formula & case & functional & remark & average reaction energy from zero to this coverage [eV] \\
\hline
bare Rh(100) following fluorine adsorption, 0.9 × 10¹⁴ cm⁻² F added & reaction 1/2 F2(g) → F(surface), cell area 1.15 nm² & rev-vdW-DF2//r²SCAN+rVV10 & r2SCAN+rVV10 missed its lab check & -2.83 \\